compound; space group; system; theory; remark; result; observed
CaNa₂Se₂; P3̄m1; cell parameters taken from CaAg₂Se₂; DFT-PBEsol; -; calculated lowest direct bandgap 2.819 eV; -
CrFe4Rh; F-43m; -; PBEsol+DMFT; -; calculated energy band gap 0.00 eV; -
RuSi; Fm-3m; -; rSCAN; doubtful; avg. Fermi velocity v_F 3.710 10⁵ m/s; -
Eu2STe; Pmc21; -; DFT-PBEsol; -; Θ_D (elastic) 193.9 K; -
CeAu₄ZnGa; P4/nmm; -; DFT-PBEsol; -; "calculated density 13.76 g/cm3; mean NN distance 2.761 Å; a 6.944 Å; unit cell dimension c 5.322 Å"; -
CsInSe; P4/nmm; -; SCAN; -; "photon energy at which the absorption coefficient reaches 10 μm⁻¹ 2.237 eV; optical reflectance for 589 nm light 27.21 %; RI at 589 nm 3.112; extinction coefficient k at 589 nm 0.439; RI at 193 nm 1.161; extinction coefficient k at 193 nm 1.062"; -
ZnSnSe₃; R3̄; -; DFT-HSE06; doubtful: it relaxed to a cell whose proportions differ from the given one's by over 8%; "calculated lowest direct bandgap 1.356 eV; harmonic mean of the directional hole effective masses 0.415 m₀"; -
NdCuIn₃; I4mm; -; MACE-MPA-0 (machine-learned potential); -; V/N 23.9 Å³ per atom; -
NiO; I4/mmm; parallel spins; HSEsol; -; maximum site-projected spin moment 1.727 Bohr magnetons; NiO (Fm-3m): ordered moment 2 μB (for Ni, bulk)
AlB2-type TiB₂; P6/mmm; [11̄00]–[112̄0] shear strain: +1.12%; PBEsol+DMFT; -; "largest local d moment surviving at long times in the paramagnet 0.029 Bohr magnetons; largest unscreened (instantaneous) d-shell local moment 1.550 Bohr magnetons; quasiparticle mass enhancement factor m*/m_b 1.085"; -
Al₅As₃Se₃; Pmm2; -; SevenNet-0 (machine-learned potential); without LO-TO splitting; top zone-centre optical mode 389 cm-1; -
LaZnGa; C2/m; -; DFT-r2SCAN; -; calculated energy band gap 0.00 eV; -
Co₅CuTi₆; Cmmm; -; SevenNet-0 (machine-learned potential); -; heat of formation -0.39 eV per atom; -
Fe₄Ni₅; I4/mmm; -; DFT-r2SCAN; -; V/N 11.2 Å³ per atom; -
Pd3AuSn6; R-3m; -; PET-OMat-S (machine-learned potential); without LO-TO splitting; top zone-centre optical mode 159 cm-1; -
GaAl₄P₄As; R3m; -; TM; -; V/N 20.6 Å³ per atom; -
Fe₄Pt₃Ag₂; C2/m; -; DFT-HSE06; -; calculated energy band gap 0.00 eV; -
GdAgSe2; I41md; at 6 GPa; MS0; -; net spin moment 1.75 μB/atom; -
PtPdZnGa; P4mm; -; vdW-DF2; -; V/N 16.5 Å³ per atom; -
Cs₂SiF₆; Fm3̄m; -; GLLB-SC; -; calculated energy band gap 13.34 eV; -
Pd₃Sb₂Sn₃; R3̄m; -; DFT-HSE06; -; calculated energy band gap 0.00 eV; -
MgZn₄S₄Te; I4̄m2; -; MACE-MPA-0 (machine-learned potential); -; "Voigt–Reuss–Hill shear modulus 22.57 GPa; isotropic Young's modulus in the Voigt–Reuss–Hill (VRH) scheme 59.92 GPa; second-order elastic constant C11 96.24 GPa; second-order elastic constant C12 27.60 GPa; second-order elastic constant C13 49.63 GPa; second-order elastic constant C33 74.76 GPa"; -
Ca2CN2H2; P-3m1; -; PET-OMat-S (machine-learned potential); -; "Voigt–Reuss–Hill shear modulus 27.41 GPa; isotropic Young's modulus in the Voigt–Reuss–Hill (VRH) scheme 71.09 GPa; second-order elastic constant C11 101.4 GPa; second-order elastic constant C12 26.94 GPa; second-order elastic constant C13 36.48 GPa; second-order elastic constant C33 127.4 GPa"; -
HgMgS₂; R3m; -; HSE06@PBE; -; calculated lowest direct bandgap 1.709 eV; -